Pr4Si3S12 (R3c): calculated and measured properties

Density
- calculated, r2SCAN: 3.98 g/cm³
- measured: 4.21 g/cm³ (rhombohedral, calculated from X-ray cell)